At the r2SCAN+U level, TiTcO4 (P1) shows a magnetisation μ₀M with spins free to rotate of 0.00 T and a net magnetic moment per magnetic atom with unconstrained spin directions of 0.00 μB.
At the r2SCAN+rVV10 level, Gd2O4Sn (#11) shows a heat of formation of -3.1 eV/atom.
At the DFT-r2SCAN level, BaRuI6 (P-31m) (remark: the magnetic order is undecided) shows a magnetic moment per atom of 0.2 μB/atom.
At the DFT-r2SCAN level, BaMnO2 (#15) shows a bulk modulus B_0 of 86 GPa.
According to r2SCAN+rVV10, AuMnPTi (#6) has an average volume per atom of 15 Å3/atom.
According to r2SCAN+U, Co3O5Zr (#29) has a maximum on-site magnetic moment of 2.46 μB, a magnetization of 0.00 T and a ferromagnetic stabilization energy relative to the lowest competing magnetic order of -54 meV per magnetic atom.
At the DFT-r2SCAN level, AlCoNa2O4 (#166) shows a bulk modulus B_0 of 155 GPa.
According to DFT-r2SCAN, TiCoGe (Pnma) has a maximum on-site magnetic moment of 0.91 μB, a magnetization of 0.24 T, a magnitude of the spin polarisation P at the Fermi energy of 7 % and a ferromagnetic stabilization energy relative to the lowest competing magnetic order of 6 meV per magnetic atom.
According to DFT-r2SCAN, Fe2RhTa (#99) has an average volume per atom of 14 Å3/atom.
At the DFT-r2SCAN level, Al2Co4ScTa (#123) shows a magnetic moment per atom of 0.0 μB/atom.
According to DFT-HSE06, B3N8P3 (#9) has a calculated band gap E_g of 5.0 eV.
According to DFT-r2SCAN, Co3Fe14Y2 (#166) has a maximum on-site magnetic moment of 2.96 μB, a magnetization of 1.87 T, a magnitude of the spin polarisation P at the Fermi energy of 39 % and a ferromagnetic stabilization energy relative to the lowest competing magnetic order of 137 meV per magnetic atom.
According to DFT-r2SCAN, Ni4Pd11Se2Zn (#123) has a heat of formation of -0.1 eV/atom.
At the DFT-r2SCAN level, the (0001) surface plane of BiClY2 (#194) shows an E_surf of 0.3 J m⁻².
At the DFT-r2SCAN level, the (211) surface plane of Cs6MgSn8 (#205) (remark: perhaps lowered by a distortion) shows an E_surf of 0.2 J m⁻².
According to DFT-r2SCAN, C3CaPd5 (#147) has an average volume per atom of 14 Å3/atom.
At the r2SCAN+U level, Mn7HfO12 (Pa-3) shows an average volume per atom of 11 Å3/atom.
According to DFT-r2SCAN, BaFeCo8Si4 (I4/mcm) has a bulk modulus B_0 of 161 GPa.
At the PET-OMat, harmonic, on a structure that the potential relaxed and DFT didn't level, Y2CoSnO6 (Pmc21) shows a MLIP-predicted lowest ω_opt(Γ) (< 0 if imaginary) of 79 cm^-1, a highest Γ-point phonon frequency without LO-TO splitting (machine-learning potential) of 666 cm^-1, a MLIP-predicted frequency of the softest cell-doubling mode (negative for an unstable mode) of 46 cm^-1, a largest imaginary phonon frequency from a machine-learning potential (given as negative, 0 if none) of 0 cm^-1, a phonon ω_max (MLIP) of 666 cm^-1 and an average phonon frequency from a machine-learning interatomic potential of 310 cm^-1.
In experiments on NbB (Cmcm), the work function is 3.61 eV (298 K). At the DFT-r2SCAN level, the (001) surface plane of niobium monoboride (#141) shows a WF of 4.0 eV.
At the r2SCAN+rVV10 level, Sc2Se6SiSn (#2) shows an average volume per atom of 27 Å3/atom.
At the DFT-r2SCAN level, Ba4FeMnO12SbW (#105) shows a D_calc of 6.97 g/cm^3, a formation energy with respect to competing phases of 51 meV/atom and a cohesive energy of 5.56 eV/atom.
At the DFT-HSE06 level, O6RuSnY (#163) shows a calculated E_g^dir of 2.62 eV.
According to r2SCAN+rVV10, AgNiPS4 (#1) has a maximum on-site magnetic moment of 1.40 μB, a magnetization of 0.00 T, a magnitude of the spin polarisation P at the Fermi energy of 0.00 % and a ferromagnetic stabilization energy relative to the lowest competing magnetic order of -48 meV per magnetic atom.